DFT results

hexagonal Hf2ZrMoN4 (space group P-6m2, #187) (P-6m2 chemical order, 14% hetero-pairs) was studied in PET-OMAD-S (machine-learned potential), where its ΔEf equals -1.3 eV/atom.
Within DFT (PBE), PtFeCoNi (space group Pmm2) (remark: doubtful: it includes the strain energy of another functional's geometry) is found to have a ΔEf of 0.0 eV/atom.
Within DFT-LDA, rhombohedral CdCrTe2 (space group R3m, #160) is found to have a ΔEf of 0.1 eV/atom.
Sc2IrCoO6 (space group P4mm) was studied in rev-vdW-DF2, where its ΔEf equals -1.8 eV/atom.
rhombohedral Ge3Si3N8 (space group R-3m, #166) was studied in SevenNet-0 (machine-learned potential), where its ΔEf equals -0.5 eV/atom.
Within SevenNet-0 (machine-learned potential), PtZnSb2 (space group P-3m1) is found to have a ΔEf of -0.3 eV/atom.
tetragonal LaAlPb (space group I4_1md, #109) was studied in DFT (PBE), where its ΔEf equals -0.4 eV/atom.
Within PET-OMAD-S+D3(BJ) (machine-learned potential), monoclinic Sc2GaAl3N6 (space group Cm, #8) is found to have a ΔEf of -1.4 eV/atom.